Simulation summary

We ran PBEsol on a neutral As-on-Ge antisite in Y6Ge2As3Se (space group P-1) (36-atom cell, from the pure elements) and found that its formation energy is -1.71 eV.